Simulation summary

| compound | system | functional | remark | result |
|---|---|---|---|---|
| densified vitreous SiO2 | one HF molecule, at one cell's lowest site, centred 2.47 Å from the nearest atom of the undisturbed glass, closest contact H to O 1.57 Å, at rest | r²SCAN+rVV10 | the glass is a bond-switching model | highest harmonic frequency of the guest (host atoms fixed) 3320 cm^-1; 2nd highest harmonic frequency of the guest (host atoms fixed) 930 cm^-1; rigid-host harmonic frequency ω of guest mode 3 (in descending order of frequency) 690 cm^-1; 4th largest harmonic wavenumber of the guest species with the host immobilized 250 cm^-1; 5th largest harmonic wavenumber of the guest species with the host immobilized 180 cm^-1; 6th largest harmonic wavenumber of the guest species with the host immobilized 120 cm^-1 |
| carbon-doped oxide (SiCOH) with two CH3 for every three Si (amorphous Si27C18O45H54 model) | one CO molecule, at one cell's lowest site, centred 3.08 Å from the nearest atom of the undisturbed glass, closest contact O to H 2.95 Å, at rest | r²SCAN+rVV10 | the glass is a bond-switching model | highest harmonic frequency of the guest (host atoms fixed) 2180 cm^-1; 2nd highest harmonic frequency of the guest (host atoms fixed) 80 cm^-1; rigid-host harmonic frequency ω of guest mode 3 (in descending order of frequency) 50 cm^-1; 4th largest harmonic wavenumber of the guest species with the host immobilized 40 cm^-1; 5th largest harmonic wavenumber of the guest species with the host immobilized 40 cm^-1 |
| glassy phosphosilicate network of composition Si32P4O74 with 0.125 P atoms per Si | one HF molecule, at one cell's lowest site, centred 2.43 Å from the nearest atom of the undisturbed glass, closest contact H to O 1.53 Å, at rest | r²SCAN+rVV10 | the glass is a bond-switching model | highest harmonic frequency of the guest (host atoms fixed) 3210 cm^-1; 2nd highest harmonic frequency of the guest (host atoms fixed) 840 cm^-1; rigid-host harmonic frequency ω of guest mode 3 (in descending order of frequency) 810 cm^-1; 4th largest harmonic wavenumber of the guest species with the host immobilized 250 cm^-1; 5th largest harmonic wavenumber of the guest species with the host immobilized 120 cm^-1; 6th largest harmonic wavenumber of the guest species with the host immobilized 70 cm^-1 |
| non-crystalline HfAl2O5 | one H2O molecule, at one cell's lowest site, centred 2.27 Å from the nearest atom of the undisturbed glass, closest contact H to O 1.44 Å, at rest | r²SCAN+rVV10 | a learned potential made the glass; for the intact gas, which may also react with the glass | 7th largest harmonic wavenumber of the guest species with the host immobilized 530 cm^-1; 8th largest harmonic wavenumber of the guest species with the host immobilized 370 cm^-1; 9th largest harmonic wavenumber of the guest species with the host immobilized 250 cm^-1 |